non-crystalline Al2O3 with 7.2 surface OH groups per square nanometer, reaction [C8H18O3P]* + Mo(CO)6 → [C8H18O3P]Mo(CO)5* + CO at a full inhibitor layer of octylphosphonic acid (bound by OctPO3H2 → OctPO3H2*; 4.5 per nm²), less one molecule per cell,, 1.11 nm² supercell | optB88-vdW//r2SCAN+rVV10 (remark: not checked against measurements; one patch of a glass that a learned potential made; the reference layer relaxed to a lower form; the slab has a lower form) | TS energy relative to separated reactants: 0.94 eV | ETS − EIS, with the adsorbed state as initial state (IS): 1.77 eV | energy of the adsorbed products relative to the separated reactants: 0.87 eV | overall energy change of reaction from isolated reactants to isolated products: 0.19 eV
wurtzite CoO(0001) with 5.7 bridging OH per nm² (a model of cobalt's native oxide), reaction Ru(tmm)(CO)3 → C7H5O3Ru* + H* (by C-H scission, and then H2O leaves to the gas; Ru(tmm)(CO)3 = tricarbonyl(trimethylenemethane)ruthenium) at a full inhibitor layer of butylphosphonic acid (bound by BuPO3H2 → PC4H10O3* + H*; 2.8 per nm²), less one molecule per cell,, 1.40 nm² cell | optB88-vdW//r2SCAN+rVV10 (remark: not checked against measurements; from a constrained structure, not a true saddle; the highest top is that of the by-product's leaving; the true top may be higher; this method nearly closes the oxide's gap) | TS energy relative to separated reactants: 0.82 eV | ETS − EIS, with the adsorbed state as initial state (IS): 2.02 eV | energy of an earlier top, at which the bonds change (relative to the separated reactants): 0.18 eV
non-crystalline SiO2 with 4.1 surface OH groups per square nanometer, reaction O-H* + HfCl4 → O-HfCl3* + HCl at a full inhibitor layer of (dimethylamino)dimethyl(3,3,3-trifluoropropyl)silane (bound by SiMe2(C2H4CF3)(NMe2) + H* → SiC5H10F3* + C2H7N; 2.1 per nm²), 1.45 nm² supercell | r2SCAN+rVV10 (remark: not checked against measurements; one patch of a glass that a learned potential made; the slab has a lower form) | TS energy relative to separated reactants: 0.19 eV | ETS − EIS, with the adsorbed state as initial state (IS): 0.87 eV | ETS(inhibited) − ETS(uninhibited), each at its best site: 0.92 eV | energy of the adsorbed products relative to the separated reactants: -0.10 eV | overall energy change of reaction from isolated reactants to isolated products: 0.15 eV
bare CoSi2(111) with the surface stacking sequence Si/Co/Si, reaction [C4H9S]* + HfCl4 → Cl* + [C4H9S]HfCl3 at a full inhibitor layer of butanethiol (bound by BuSH → C4H9S* + H*; 3.6 per nm²), less one molecule per cell,, 1.10 nm² supercell | r2SCAN+rVV10 (remark: not checked against measurements) | TS energy relative to separated reactants: -0.34 eV | ETS − EIS, with the adsorbed state as initial state (IS): 0.31 eV | energy of the adsorbed products relative to the separated reactants: -0.45 eV | overall energy change of reaction from isolated reactants to isolated products: 1.22 eV
clean Cu(111), reaction Ru(EtCp)2 → C14H17Ru* + H* (by C-H scission; Ru(EtCp)2 = bis(ethylcyclopentadienyl)ruthenium) at a full inhibitor layer of 1,3-diisopropylimidazol-2-ylidene (bound by IiPr → IiPr*; 1.3 per nm²), 1.48 nm² supercell | r2SCAN+rVV10 (remark: not checked against measurements) | TS energy relative to separated reactants: 1.37 eV | ETS − EIS, with the adsorbed state as initial state (IS): 2.18 eV | ETS(inhibited) − ETS(uninhibited), each at its best site: 1.41 eV | energy of the adsorbed products relative to the separated reactants: 0.63 eV
non-crystalline HfO2 with 6.7 surface OH groups per square nanometer, reaction [C4H9S]* + LaCp3 → C5H5* + [C4H9S]La(C5H5)2* (LaCp3 = tris(cyclopentadienyl)lanthanum) at a full inhibitor layer of butanethiol (bound by BuSH + OH* → C4H9S* + H2O; 3.3 per nm²), 1.19 nm² supercell | rev-vdW-DF2//r2SCAN+rVV10 (remark: not checked against measurements; an unconfirmed saddle; one patch of a glass that a learned potential made) | TS energy relative to separated reactants: 0.20 eV | ETS − EIS, with the adsorbed state as initial state (IS): 1.15 eV
bare Ru(0001), reaction HfCl4 → HfCl3* + Cl* at a full inhibitor layer of (dimethylamino)dimethyl(3,3,3-trifluoropropyl)silane (bound by SiMe2(C2H4CF3)(NMe2) → SiC7H15NF3* + ½ H2; 1.9 per nm²), less one molecule per cell,, 1.57 nm² cell | rev-vdW-DF2//r2SCAN+rVV10 (remark: not checked against measurements; an unconfirmed saddle; the inhibitors move aside, over an unknown barrier) | TS energy relative to separated reactants: -2.33 eV | ETS − EIS, with the adsorbed state as initial state (IS): 0.35 eV | ETS(inhibited) − ETS(uninhibited), each at its best site: -0.01 eV
clean W(110), reaction HfCp(OMe)3 → C8H13HfO3* + H* (by C-H scission; HfCp(OMe)3 = (cyclopentadienyl)trimethoxohafnium) at a full inhibitor layer of butanethiol (bound by BuSH → C4H9S* + ½ H2; 6.1 per nm²), 1.48 nm² supercell | r2SCAN+rVV10 (remark: not checked against measurements; from a constrained structure, not a true saddle; the inhibitors move aside, over an unknown barrier) | TS energy relative to separated reactants: 5.27 eV | ETS − EIS, with the adsorbed state as initial state (IS): 5.72 eV | ETS(inhibited) − ETS(uninhibited), each at its best site: 8.56 eV
pristine (100) surface of TiN, reaction [C2H6N]* + Ru(acac)2(CO)2 → [C2H6N]Ru(acac)2(CO)* + CO (Ru(acac)2(CO)2 = bis(acetylacetonato)dicarbonylruthenium) at a full inhibitor layer of bis(dimethylamino)dimethylsilane (bound by SiMe2(NMe2)2 → SiC4H12N* + C2H6N*; 1.1 per nm²), 1.78 nm² supercell | rev-vdW-DF2//r2SCAN+rVV10 (remark: not checked against measurements; a structure isn't fully relaxed; from a constrained structure, not a true saddle; the true top may be higher) | TS energy relative to separated reactants: 1.72 eV | ETS − EIS, with the adsorbed state as initial state (IS): 2.55 eV
clean tungsten-terminated WC(0001), reaction Ru(tmm)(CO)3 → Ru(tmm)(CO)2* + CO* (Ru(tmm)(CO)3 = tricarbonyl(trimethylenemethane)ruthenium), 0.88 nm² supercell | rev-vdW-DF2//r2SCAN+rVV10 (remark: r2SCAN+rVV10 missed its lab check on barriers; a lower path may exist) | TS energy relative to separated reactants: -5.48 eV
clean Rh(111), reaction Ru(EtCp)2 → Ru(EtCp)* + EtCp* (Ru(EtCp)2 = bis(ethylcyclopentadienyl)ruthenium) at a full inhibitor layer of (dimethylamino)trimethylsilane (bound by SiMe3(NMe2) → SiC5H14N* + ½ H2; 2.0 per nm²), less one molecule per cell,, 0.99 nm² supercell | optB88-vdW//r2SCAN+rVV10 (remark: not checked against measurements; from a constrained structure, not a true saddle; its electronic state is in doubt; r2SCAN+rVV10's magnetism here may be an artefact) | TS energy relative to separated reactants: 0.09 eV | ETS(inhibited) − ETS(uninhibited), each at its best site: 2.22 eV
clean Co(0001), reaction [C6H5N]H* + CoCp(CO)2 → [C6H5N]Co(CO)2* + CpH (CoCp(CO)2 = dicarbonyl(cyclopentadienyl)cobalt) at a full inhibitor layer of aniline (bound by aniline → C6H6N* + ½ H2; 2.0 per nm²), 1.47 nm² supercell | r2SCAN+rVV10 (remark: not checked against measurements) | TS energy relative to separated reactants: 0.21 eV | ETS − EIS, with the adsorbed state as initial state (IS): 1.00 eV | energy of the adsorbed products relative to the separated reactants: -0.12 eV | overall energy change of reaction from isolated reactants to isolated products: -0.49 eV
native oxide of molybdenum, modeled as amorphous MoO3 with 4.1 OH per nm², reaction [C5H4N]H* + Ru(EtCp)2 → [C5H4N]Ru(EtCp)* + EtCpH (Ru(EtCp)2 = bis(ethylcyclopentadienyl)ruthenium) at a full inhibitor layer of pyridine (bound by pyridine → C5H4N* + H*; 2.0 per nm²), less one molecule per cell,, 1.46 nm² supercell | rev-vdW-DF2//r2SCAN+rVV10 (remark: not checked against measurements; a structure isn't fully relaxed; from a constrained structure, not a true saddle; one patch of a glass that a learned potential made) | TS energy relative to separated reactants: 2.25 eV | ETS − EIS, with the adsorbed state as initial state (IS): 3.08 eV